Computed values

ordered NbAs₀.₂₅P₀.₇₅ (No. 5) (ε_[010] = -1%, uniaxial) was studied in PBE (remark: doubtful), where its density of electronic states g(E) within roughly 0.2 eV on either side of the Fermi level equals 0.120 states/eV per atom.
Within LDA, PtCdSeTe (P4/mmm) (on the lattice of PtGeSeTe) is found to have a density of electronic states g(E) within roughly 0.2 eV on either side of the Fermi level of 0.399 states/eV per atom.
ordered Ge₀.₁₂₅Sn₀.₈₇₅ (No. 215) (uniaxial [110] strain of +1.6%, laterally clamped) was studied in PBEsol, where its density of electronic states g(E) within roughly 0.2 eV on either side of the Fermi level equals 0.083 states/eV per atom, its E_strain equals 1.591 meV atom⁻¹ and its stress along the uniaxial loading direction (positive for tension) equals 1.177 GPa.
Within LDA, vanadium(III) nitride (VN) (No. 194) is found to have a density of electronic states g(E) within roughly 0.2 eV on either side of the Fermi level of 0.460 states/eV per atom, a Fermi-surface average of vF of 2.798 10⁵ m/s and a total energy with respect to the NaCl-type structure of -87.82 meV atom⁻¹.